Compound	Symmetry	System	Theory	Result
Ni₂TlKCl₆	Fm3̄m	-	r2SCAN+rVV10	ΔE_f -1.4 eV/atom
Y₄AsP₃	R3̄m	-	r2SCAN	volumetric mass density 4.65 g cm⁻³; decomposition energy ΔE_d (compound minus competing phases) 3 meV per atom; cohesion energy 5.54 eV/atom; density of states at the Fermi energy 0.08 per eV per atom
CuBS2	I-42d	-	PBE	volumetric mass density 4.02 g cm⁻³; cohesion energy 4.32 eV/atom
Zn₂CoSe₃·8H₂O	P2₁	-	r2SCAN+rVV10	average volume per atom 11 Å³/atom
Fe₂LiSbO₆	Pmn2₁	-	r2SCAN+U	magnetic moment 0.0 Bohr magnetons per atom
clinopyroxene ZnSiO3	C2/c	-	r2SCAN	shear modulus μ 52 GPa; elastic modulus 130 GPa
Au₃Br₂	Cmcm	-	r2SCAN+D4	average volume per atom 26 Å³/atom
CaPt2O4	P42/mmc	-	r2SCAN+rVV10	volumetric mass density 9.07 g cm⁻³; decomposition energy ΔE_d (compound minus competing phases) 136 meV per atom; cohesion energy 5.05 eV/atom; density of states at the Fermi energy 0.66 per eV per atom
CsKGe2I6	R3	-	HSE06	calculated E_g (direct) 1.49 eV
PaLaRa₂O₆	C2/m	-	r2SCAN	magnetic moment 0.0 Bohr magnetons per atom
α-chromium tetrafluoride	-	-	r2SCAN	calculated E_g (direct) 1.16 eV
PbBiO2I	C2/m	-	HSE06	ΔE_f -1.1 eV/atom
TlLi₂	Cmcm	-	r2SCAN	average volume per atom 19 Å³/atom
Pb₃TlCl₉	Pm3̄m	-	r2SCAN+rVV10	magnetic moment 0.0 Bohr magnetons per atom
Fe₂TiSc	Fm3̄m	-	r2SCAN	ΔE_f 0.0 eV/atom
TlCs₄IBr₄	P1̄	-	PBE	calculated E_g (direct) 3.98 eV
NiLi₂N	P6/mmm	no spin	r2SCAN	ΔE_f -0.4 eV/atom
PdBa₂TeO₆	Fm3̄m	-	r2SCAN	magnetic moment 0.0 Bohr magnetons per atom
FePd4P	Cmcm	-	r2SCAN	volumetric mass density 9.70 g cm⁻³; decomposition energy ΔE_d (compound minus competing phases) 123 meV per atom; cohesion energy 4.34 eV/atom; density of states at the Fermi energy 0.52 per eV per atom
NaNiF3	Cmcm	-	r2SCAN	ΔE_f -2.6 eV/atom
P₂Cl₆O	P1̄	-	r2SCAN+rVV10	magnetic moment 0.0 Bohr magnetons per atom
ScFe2	Fd-3m	-	PBE	volumetric mass density 6.18 g cm⁻³; decomposition energy ΔE_d (compound minus competing phases) -115 meV per atom; cohesion energy 4.93 eV/atom; density of states at the Fermi energy 0.78 per eV per atom
Ta2ReTc	Fm-3m	-	PBEsol	average volume per atom 16 Å³/atom
AuBaTeF	P2₁/m	-	r2SCAN+rVV10	magnetic moment 0.0 Bohr magnetons per atom